Calculated properties

The complex formed by Si incorporated on the Zr sublattice and Y incorporated on the Zr sublattice in baddeleyite (zirconium(IV) oxide) (charge 0, spin 1/2, about C1 symmetry, nucleus: Zr with 7 O at 2.05 to 2.22 Å, 2.19 Å from the atom with the most spin) was studied in PBEsol on HSE06 geometries (remark: a lower, rearranged state exists; the isotropic part lacks core polarization), where its b(⁹¹Zr) (axial hf coupling, A∥ = a + 2b) equals -0.95 MHz.